1. a-InGaO (In:Ga = 2:1), O atom (bonded to 1 In and 2 Ga at 1.84 to 2.18 Å), defect-free, melt-quenched sample 1: HSE06 on r²SCAN geometries (remark: such values missed their lab check; a learned potential made the glass) C_Q(¹⁷O) 4.07 MHz
2. reduced-density amorphous InGaZnO4 (ρ = 4.75 g cm⁻³), O atom (bonded to 2 In and 2 Zn; 2.62 Å from the defect) at an O vacancy (charge 0; the missing O was bonded to 2 In and 1 Ga; nearest metals Ga at 1.4 Å, In at 1.7 Å, In at 2.3 Å, Ga at 3.3 Å and Zn at 3.8 Å): HSE06 on r²SCAN geometries (remark: such values missed their lab check; a learned potential made the glass; the sign means little, as η is near 1) C_Q(¹⁷O) -3.12 MHz